{"compound": "bare bixbyite In2O3(111)", "system": "etch step CH3Cl(g) → CH3 (on 1 O) + Cl (on 2 In) (CH3Cl breaking its C-Cl bond), 1.78 nm² cell", "method": "HSE06-D3(BJ)//r2SCAN+rVV10", "remark": "not checked against measurements", "reaction barrier measured from the adsorbed initial state [eV]": 1.74, "ΔE‡ measured from the separated reactants [eV]": 0.94, "backward barrier [eV]": 2.88}
{"compound": "β-Si3N4(0001) with 6.0 NH2 and 6.0 NH per nm²", "system": "reaction N-H* + Hf(OMe)4 → N-Hf(OMe)3* + MeOH (first ligand exchange), 1.50 nm² cell", "method": "rev-vdW-DF2//r2SCAN+rVV10", "remark": "r2SCAN+rVV10 missed its lab check on barriers", "activation energy with respect to the adsorbed reactant [eV]": 0.76, "apparent barrier referenced to separated reactants [eV]": -0.25, "Eb,rev referenced to the adsorbed products [eV]": 0.30, "overall barrier height, largest energy difference between any state and a later, higher one, counting desorption [eV]": 1.20}
{"compound": "otherwise H-terminated Si(001)-(2×1)", "system": "reaction SnH2* → Sn* + H2(g) (elimination from an adsorbed fragment; the group's H leaves with one of its own H atoms) bridging neighbouring atoms of two dimers in one row (Si and Si), periodic cell with a 2.36 nm² cross section", "method": "r2SCAN+rVV10", "remark": "not checked against measurements", "reaction barrier [eV]": 1.58, "reverse activation barrier Ea,r with respect to the adsorbed products [eV]": 1.03}
{"compound": "Ge(100)-(2×1), with one Cl on each dimer atom", "system": "etch step (*Ge)2GeCl2 → the surface without it + GeCl2(g) (GeCl2 leaving; once the site has reacted with 1 HCl), 1.28 nm² cell", "method": "HSE06-D3(BJ)//r2SCAN+rVV10 with a ωB97M-V cluster correction", "remark": "r2SCAN+rVV10 missed its lab check on barriers; a lower path may exist; includes the strain of a crowded layer", "forward activation energy [eV]": 1.66, "reverse barrier from an intermediate [eV]": 1.04, "maximum energy climb along the path through desorption, from any state to a later one [eV]": 2.09}
{"compound": "H-covered silicon (001) surface with 2×1 periodicity, apart from the reaction site, containing one As atom in the nearest like top-layer site not bonded to the reaction site", "system": "reaction SiHCl3(g) → SiHCl2* + Cl* (dissociative adsorption) at the two atoms of one dimer (bare Si and bare Si), no H bonded to As, surface unit cell of 2.36 nm²", "method": "RPBE//r2SCAN+rVV10", "remark": "r2SCAN+rVV10 missed its lab check on barriers", "activation energy with respect to the adsorbed reactant [eV]": 0.30, "apparent barrier referenced to separated reactants [eV]": 0.42, "reverse activation barrier Ea(rev) [eV]": 2.01, "effective energy barrier (largest climb from any state to any later state on the path) [eV]": 0.42}
{"compound": "Si0.5Ge0.5(100)-2×1 capped with one H per dimer atom", "system": "etch step H2O2(g) → H2O (near the surface, with no covalent bond to it) + O (on its neighbour Ge and the site's own Si), with the surface's Ge-Si parted (the first reaction of H2O2 near the Si-Ge dimer bond of (*Ge)2(*GeH)SiH), initial bond lengths at one Si site: Si–H 1.49 Å, Si–Ge 2.38, 2.39, 2.44 Å, cell area 1.22 nm²", "method": "HSE06-D3(BJ)//r2SCAN+rVV10", "remark": "r2SCAN+rVV10 missed its lab check on barriers; another bond may react more easily; one random arrangement of the alloy", "reaction barrier with respect to the adsorbed reactant [eV]": 1.08, "energy of the TS referenced to the separated reactants [eV]": 0.86, "barrier height for the reverse reaction [eV]": 4.92, "overall activation barrier (maximum energy increase from any state to a subsequent one) [eV]": 1.08}
{"compound": "a-SiO2 (4.1 OH/nm²)", "system": "reaction Ru(PhEt)(Et-chd) → Ru(PhEt)* + Et-chd (with further changes of bonds; Ru(PhEt)(Et-chd) = (1-ethyl-1,4-cyclohexadiene)(ethylbenzene)ruthenium), lateral cell area: 1.45 nm²", "method": "HSE06-D3(BJ)//r2SCAN+rVV10", "remark": "r2SCAN+rVV10 missed its lab check on barriers; a higher saddle may lie on the way; a lower path may exist; one patch of a glass that a learned potential made; other bonds change too; the adsorbed and transition states count from slightly different forms of the surface; the products lie above the transition state; the slab has a lower form", "energy barrier with respect to the adsorbed state [eV]": 1.71}
{"compound": "hydroxylated β-Ga2O3(010), with 5.8 terminal OH and 5.8 bridging OH per nm²", "system": "reaction O-H* + InMe2(dmp) → O-InMe(dmp)* + CH4 (first ligand exchange; dmp = 3-dimethylaminopropyl), 1.37 nm² cell", "method": "r2SCAN+rVV10", "remark": "this method missed its lab check on barriers; a higher saddle may lie on the way; a lower path may exist", "activation energy with respect to the adsorbed reactant [eV]": 0.71, "apparent barrier referenced to separated reactants [eV]": -0.24, "overall barrier height, largest energy difference between any state and a later, higher one, counting desorption [eV]": 0.71}
{"compound": "bare TiN(100)", "system": "reaction SiH(NMe2)3 → SiH(NMe2)2* + NMe2* (dissociative adsorption), 1.16 nm² cell", "method": "RPBE//r2SCAN+rVV10", "remark": "r2SCAN+rVV10 missed its lab check on barriers; its electronic state is in doubt", "activation energy with respect to the adsorbed reactant [eV]": 0.17, "apparent barrier referenced to separated reactants [eV]": 1.50, "reverse activation barrier Ea(rev) [eV]": 0.07, "effective energy barrier (largest climb from any state to any later state on the path) [eV]": 1.50}
{"compound": "pristine Pd(111) surface", "system": "etch step CCl4(g) → CCl3 (on 2 Pd) + Cl (on 3 Pd), where the CCl3 is held only through its Cl, with no bond from its C to the surface (CCl4 breaking its C-Cl bond), lateral cell area of 1.05 nm²", "method": "RPBE//r2SCAN+rVV10", "remark": "not checked against measurements; a barrierless path may exist; its electronic state is in doubt", "reaction barrier with respect to the adsorbed reactant [eV]": 0.08, "energy of the TS referenced to the separated reactants [eV]": 0.65, "overall activation barrier (maximum energy increase from any state to a subsequent one) [eV]": 0.65}
{"compound": "a-Al2O3 (7.2 OH/nm²)", "system": "reaction O-H* + MoCl5 → O-MoCl4* + HCl at a full inhibitor layer of aniline (bound by aniline + OH* → C6H6N* + H2O; 4.5 per nm²), lateral cell area: 1.11 nm²", "method": "HSE06-D3(BJ)//r2SCAN+rVV10", "remark": "not checked against measurements; from a constrained structure, not a true saddle; its electronic state is in doubt; one patch of a glass that a learned potential made; the slab has a lower form", "energy barrier with respect to the adsorbed state [eV]": 3.77}
{"compound": "clean GaN(10-10) surface", "system": "reaction NH2N(CH3)2(g) → NH2* + N(CH3)2* (dissociative adsorption; NH2 goes to the N atom and N(CH3)2 to the Ga atom) at two top atoms that surface each other across a trough (bare Ga and bare N), 1.32 nm² slab cell", "method": "rev-vdW-DF2//r2SCAN+rVV10", "remark": "r2SCAN+rVV10 missed its lab check on barriers", "activation energy with respect to the adsorbed reactant [eV]": 2.38, "apparent barrier referenced to separated reactants [eV]": 0.28, "reverse activation barrier Ea(rev) [eV]": 1.58}
{"compound": "a-HfO2 (6.7 OH/nm²)", "system": "reaction O-[C6H11]* + MoCl5 → O-MoCl4* + [C6H11]Cl at a full inhibitor layer of 3-hexyne (bound by hexyne + H* → C6H11*; 2.5 per nm²), lateral cell area: 1.19 nm²", "method": "r2SCAN+rVV10", "remark": "not checked against measurements; an unconfirmed saddle; one patch of a glass that a learned potential made; the adsorbed precursor is ionized, so this holds only at about one per cell", "energy barrier with respect to the adsorbed state [eV]": 1.71}
{"compound": "MgAl2O4 in the amorphous state", "system": "reaction Mg-O + H2O → Mg-OH + H-O of one molecule with one Mg-O bond, at the bond site of the lowest-energy saddle point identified", "method": "rev-vdW-DF2 on r2SCAN+rVV10 geometries", "remark": "barely checked against measurements; a learned potential made the glass; probably about 0.2 eV too low, to judge by coupled cluster on molecules; the search is unsure in glasses with a metal; the molecule may have easier ways to react", "energy barrier relative to the most stable pre-reaction complex at the bond [eV]": -0.01}
{"compound": "hydroxylated monoclinic ZrO2(-111), with 4.5 bridging OH per nm², carrying the product of O-H* + MoO2Cl2 → O-MoO2Cl* + HCl", "system": "reaction MoO2Cl* + H2 → MoHO2* + HCl, lateral cell area: 1.33 nm²", "method": "optB88-vdW//r2SCAN+rVV10", "remark": "not checked against measurements; the precursor's own reaction is doubtful", "energy barrier with respect to the adsorbed state [eV]": 1.80, "transition-state energy referenced to the reactants at infinite separation [eV]": 1.62, "energy of the adsorbed products relative to the separated reactants [eV]": 1.42, "ΔE, separated reactants → separated products [eV]": 1.64, "desorption energy of the gaseous by-product [eV]": 0.21}
{"compound": "pristine Cu(111)", "system": "reaction MoF6 → MoF5* + F*, lateral cell area: 0.88 nm²", "method": "optB88-vdW//r2SCAN+rVV10", "remark": "r2SCAN+rVV10 missed its lab check on barriers", "energy barrier with respect to the adsorbed state [eV]": 1.20, "transition-state energy referenced to the reactants at infinite separation [eV]": 0.16}